First-principles data

Calculations on Si2CGe in No. 6 with HSE12s yield a near-Fermi-level density of states (DOS, window half-width ≈ 0.4 eV) of 0.077 states/eV per atom.
With HSE06+D3(BJ), we obtain for a neutral hafnium monovacancy (site 2 of 4) in Hf4SSe5Te2 in No. 156 (periodic cell with 36 atoms) a near-Fermi-level density of states (DOS, window half-width ≈ 0.4 eV) of 0.077 states/eV per atom.